First-principles data

Calculations on ordered In0.2Ga0.8P [No. 119] with GW (G₀W₀@r²SCAN) yield a calculated smallest direct gap of 2.250 eV.
With DFT (PBEsol), we obtain for K1 Sb1 Te2 [No. 15] a calculated smallest direct gap of 0.830 eV.